Calculated properties

NaHF2 in Pnnm, (001) surface, 8.6 Å film
functional: DFT-LDA
remark: doubtful: it includes the strain energy of another functional's geometry
specific surface energy: 0.54 J m⁻²

LaNiAs2 in P4/nmm, (100) surface, 7.9 Å film
functional: HSE
remark: doubtful: it includes the strain energy of another functional's geometry
specific surface energy: 0.84 J m⁻²

monoclinic In3AsS3 (010) in #8, 6.1 Å film
functional: GGA-PBEsol
specific surface energy: 0.46 J m⁻²

MgCu2SiS4 in I-42m, (100) surface, 13.4 Å film
functional: r²SCAN
specific surface energy: 1.08 J m⁻²

cubic LiCl (lithium chloride) in #216, (110)-oriented surface, 3.8 Å film
functional: r²SCAN
specific surface energy: 0.25 J m⁻²

Li2HgSiSe4 in I-42m, (100) surface, 8.6 Å film
functional: DFT-LDA
remark: doubtful: it includes the strain energy of another functional's geometry
specific surface energy: 0.68 J m⁻²

hexagonal Hf3Ir3GaGe2 (10-10) in #189, 22.5 Å film
functional: HSE
remark: doubtful: it includes the strain energy of another functional's geometry
specific surface energy: 2.72 J m⁻²

tetragonal ordered Cd0.5Hg0.5Te (110) in #122, 13.8 Å film
functional: BLYP
remark: doubtful: it includes the strain energy of another functional's geometry
specific surface energy: 0.11 J m⁻²